First-principles data

SnV2HfS8 in Pm | r²SCAN+D3(BJ) | mean interlayer d-spacing: 5.752 angstrom
Hf2ZrS4Se2 in C2, sheet, 2 layers | LDA | VBM depth below vacuum: 6.2 eV
(10-10)-oriented Ni2W surface in P6/mmm, 14.0 Å film | BEEF-vdW | workfunction: 5.0 eV
IrRuSr8O12 in R-3 | r2SCAN | volume per atom: 15 Å³/atom
(311)-oriented Ir3V surface in Pm-3m, 4.6 Å film | HSE06 (remark: doubtful: it includes the strain energy of another functional's geometry) | E_surf: 3.4 J m⁻²
ZnCd4S4Se in Cm | LDA | calculated maximum gap around the Fermi energy: 0.779 eV | calculated energy separation between the highest filled and lowest empty states: 0.779 eV
Zn5AuNi6 in P2/m, neutral V_Zn (next to 2 Au, 8 Ni and 2 Zn), 24-atom cell, from the pure elements | optB86b-vdW (remark: doubtful: it includes the strain energy of another functional's geometry) | defect formation energy: 2.1 eV
CuLi2AsS4 in I-42m, Cl_S, 1 in 20 | MACE-MPA-0 (machine-learned potential) | ΔE_sub: -1.0 eV
Sn2NbHfS8, neutral V_S (site 5 of 8) in a sheet, 36-atom cell, from the pure elements | PBEsol | defect formation energy: 1.9 eV
Bi3Sr2 in Immm | WC (remark: doubtful: it includes the strain energy of another functional's geometry) | ΔHf: -0.8 eV per atom
VMg2I6 in C2/m, atomically thin sheet, 1 layer | EV93 | VBM depth below vacuum: 4.6 eV
Al2GaIn4As7 in P1, neutral Al_As (site 7 of 7), 28-atom cell | PBEsol | average displacement of first-nearest-neighbor atoms away from the defect site: 0.045 angstrom | maximum host-atom displacement: 0.138 angstrom
LN-type zinc metatitanate, Ta_Zn, 1 in 8 | r2SCAN | total magnetization of the cell: 3 Bohr magnetons | maximum site-projected spin moment: 0.476 Bohr magnetons
FePd2Cu, (100) film, about 8 Å thick ({110} on the underlying tetragonal axes) | PBEsol | magnetic moment: 1.0 μ_B/atom
8H-carborundum, Nb_Si (site 2 of 4), 4.17% Nb | PBEsol | calculated maximum gap around the Fermi energy: 1.479 eV | calculated energy separation between the highest filled and lowest empty states: 0.000 eV; vs experiment: undoped SiC (8H, P63mc): band gap 2.86 eV (indirect, exciton gap)
(110)-oriented Al4ZnNi surface in I41/amd, 4.1 Å film | HSE06 (remark: doubtful: it includes the strain energy of another functional's geometry) | E_surf: 1.3 J m⁻²
CuUBa2O6 in I4/m, S_O (4-fold site), 1 in 18 | r2SCAN | ΔE_sub: 2.8 eV
CaLaRh2Sn4 in P-1 | PET-OMat-S (machine-learned potential) | volume per atom: 23 Å³/atom
Pb2SrO2Cl2 in C2/m, neutral V_O, 28-atom cell, from the pure elements | PBEsol (remark: doubtful: it includes the strain energy of another functional's geometry) | defect formation energy: 3.8 eV
PtNi6Sn in P-6m2, neutral O interstitial, 24-atom cell, from the pure elements | HSE06 (remark: doubtful: it includes the strain energy of another functional's geometry) | defect formation energy: 1.2 eV
beta-As2Te3 in R-3m, Ta substituting for As, 1 in 14 | HISS | calculated maximum gap around the Fermi energy: 0.340 eV | calculated energy separation between the highest filled and lowest empty states: 0.000 eV | total magnetization of the cell: 2 Bohr magnetons | maximum site-projected spin moment: 1.050 Bohr magnetons; vs experiment: undoped As2Te3 (monoclinic, C2/m): band gap 1.0 eV (0 K)
Ba2TiRuO6 in P4/mmm, neutral O vacancy (next to 1 Ru and 1 Ti), 40-atom cell, from the pure elements | r2SCAN | defect formation energy: 4.0 eV
(11-20)-oriented BaLiP surface in P63/mmc, 9.0 Å film | HSE06 | VBM depth below vacuum: 3.2 eV
Al3CuNb2 in P63/mmc | PET-OMat-S (machine-learned potential) | ΔHf: -0.4 eV per atom